elementary step CH3OH* ⟶ CH3O* + H* on a Ru(0001) surface precovered with 2,4-dimethylpentadienyl (C7H11) at 1.3 nm⁻², 1.59 nm² cell, dmpd: 2,4-dimethylpentadienyl; harmonic transition-state theory on r²SCAN+rVV10//rev-vdW-DF2 (remark: the same calculation in rev-vdW-DF2 missed its lab check on clean surfaces' barriers; any barrier to entering the layer is left out); decadic logarithm of the reactive sticking coefficient at 300 °C in the absence of blocking by the layer -1.0